Computed values

Q: What does r2SCAN meta-GGA give for ScNi2B2 (C2/c)?
A: The mean atoms-in-molecules (AIM) basin volume for Sc is 10.5 Å3, the mean atoms-in-molecules (AIM) basin volume for Ni is 12.9 Å3 and the mean atoms-in-molecules (AIM) basin volume for B is 9.3 Å3.

Q: What does r2SCAN meta-GGA give for PdPt6Ag (Amm2)?
A: The mean atoms-in-molecules (AIM) basin volume for Pd is 14.2 Å3, the mean atoms-in-molecules (AIM) basin volume for Pt is 16.0 Å3 and the mean atoms-in-molecules (AIM) basin volume for Ag is 13.6 Å3.

Q: What does r2SCAN meta-GGA give for La6YIn2 (C2/m)?
A: The mean atoms-in-molecules (AIM) basin volume for La is 31.6 Å3, the mean atoms-in-molecules (AIM) basin volume for Y is 25.3 Å3 and the mean atoms-in-molecules (AIM) basin volume for In is 41.2 Å3.

Task: estimate the r2SCAN meta-GGA result for CaAu3Zn2 (Cmcm).
Answer: mean atoms-in-molecules (AIM) basin volume for Ca 15.4 Å3, mean atoms-in-molecules (AIM) basin volume for Au 25.4 Å3 and mean atoms-in-molecules (AIM) basin volume for Zn 14.4 Å3

Q: What does r2SCAN meta-GGA give for Sr2Ru7B8 (P42/m)?
A: The mean atoms-in-molecules (AIM) basin volume for Sr is 16.7 Å3, the mean atoms-in-molecules (AIM) basin volume for Ru is 16.1 Å3 and the mean atoms-in-molecules (AIM) basin volume for B is 8.0 Å3.

Q: What does r2SCAN meta-GGA give for MgCoRhSi (F-43m)?
A: The mean atoms-in-molecules (AIM) basin volume for Mg is 4.5 Å3, the mean atoms-in-molecules (AIM) basin volume for Co is 13.3 Å3, the mean atoms-in-molecules (AIM) basin volume for Rh is 18.9 Å3 and the mean atoms-in-molecules (AIM) basin volume for Si is 13.0 Å3.

Task: estimate the r2SCAN meta-GGA result for α-Li3AlF6.
Answer: mean atoms-in-molecules (AIM) basin volume for Li 2.9 Å3, mean atoms-in-molecules (AIM) basin volume for Al 3.0 Å3 and mean atoms-in-molecules (AIM) basin volume for F 13.7 Å3

Task: estimate the r2SCAN meta-GGA result for CsRbCu2F8 (I-4).
Answer: mean atoms-in-molecules (AIM) basin volume for Cs 33.7 Å3, mean atoms-in-molecules (AIM) basin volume for Rb 25.4 Å3, mean atoms-in-molecules (AIM) basin volume for Cu 9.9 Å3 and mean atoms-in-molecules (AIM) basin volume for F 14.8 Å3